Calculated properties

crystal & space group & system & theory & result \\
\hline
BaPd(IO₃)₄ & P1 & - & r2SCAN & strongest Raman line 763 cm-1; strongest Raman line percent of area 10; strongest Raman line efficiency 420 ×10⁻⁹ per cm per sr; total Raman efficiency 4300 ×10⁻⁹ per cm per sr; mean electronic permittivity 3.88 \\
WMo3Se2S6 & P-6m2 & at 300 K & r²SCAN+rVV10 & lattice thermal conductivity within one 100 nm grain (a) 36 W/(m K); lattice thermal conductivity within one 100 nm grain (b) 36 W/(m K); lattice thermal conductivity within one 100 nm grain (c) 0.43 W/(m K) \\
K₄Na₂SbAs & P-6m2 & 300 K & r²SCAN+rVV10 & median free path (heat carriers) 11 nm; median speed (heat carriers) 1.9 km/s; median lifetime (heat carriers) 5.1 ps \\
antiperovskite Dy₃AlC & - & - & r2SCAN & rms displacement along one axis at 0 K (Dy) 0.036 Å; rms displacement along one axis at 0 K (Al) 0.059 Å; rms displacement along one axis at 0 K (C) 0.058 Å \\
LiSbO₃ & Pnna & hole carriers & HSE06 + spin-orbit coupling & highest power factor over relaxation time (300 K) 9.3 ×10¹⁰ W/(m K² s); highest power factor over relaxation time (600 K) 19 ×10¹⁰ W/(m K² s); highest power factor over relaxation time (900 K) 24 ×10¹⁰ W/(m K² s) \\
Hf₂N₂S & Immm & 600 K & r2SCAN & cubic forces at classical thermal displacements percent of harmonic 18; four phonon percent of heat carrying phonons scattering 15; tunnelling percent of conductivity 3 \\
Ti₃Ni₂₀B₆ & Fm-3m & - & r2SCAN & phonon energy below which half of the resistivity at 77 K lies 20 meV \\
K₃FeO₃ & C2/m & - & r²SCAN+U & magnetic moment 0.00 μB/atom \\